With HSE06, we obtain for W3MoSr6O18 in R3 a calculated minimum direct energy gap of 4.617 eV.

With DD-r²SCANH, we obtain for In3LuSr2O8 in R-3m a calculated minimum direct energy gap of 4.658 eV.

Calculations on SnBrI in Pnma (+1.5% isotropic strain within the (001) plane) with GW (G0W0@HSE06) yield a calculated minimum direct energy gap of 3.667 eV.

With HSE06, we obtain for Cu2InAlO4 in P2/m (+1% biaxial strain in the (100) plane, other dimensions held) a calculated minimum direct energy gap of 2.097 eV.

With HSE06@PBE, we obtain for Ga5P3As2 in C2 (-3% isotropic strain within the (010) plane) a calculated minimum direct energy gap of 2.273 eV. Experimentally, GaP0.6As0.4 (alloy, F-43m) has a smallest direct gap of 2.16 eV (polycrystal, 1e+17 carriers per cm³, 300 K, electroreflectance).

With TASK, we obtain for Ag2Li2TiS4 in I-42m (+2% uniaxial strain along [001]) a calculated minimum direct energy gap of 2.715 eV.

With PBEsol, we obtain for SnZrHf4N8 in Amm2 (+1.2% uniaxial strain parallel to [010]) (remark: doubtful: the gap is so narrow that the bands may be crossed or inverted) a calculated minimum direct energy gap of 0.460 eV.

With evGW0@r²SCAN, we obtain for Zn4Cd2S5Te in P3 (-4.5% isotropic strain within the (0001) plane) a calculated minimum direct energy gap of 2.817 eV.

Calculations on C8H4As2 in P21/c with r²SCAN+D4 yield a calculated minimum direct energy gap of 1.660 eV.

With DD-r²SCANH, we obtain for BaPdO3 in P63/mmc a calculated minimum direct energy gap of 4.037 eV.

Calculations on SnCuYS3 in P21/m (+3% isotropic strain within the (001) plane) with HSE06 yield a calculated minimum direct energy gap of 2.319 eV, a total energy per atom referenced to zero strain of 9.381 meV/atom and a mean in-plane stress σ∥ (positive = tensile) of 2.156 GPa.

With HSE06, we obtain for Zn4Hg4SeSTe6 in P1 a calculated minimum direct energy gap of 0.675 eV.